According to r²SCANh, As3Cl2NaO4 in P1, #1 has a ΔE_f of -1.31 eV atom⁻¹.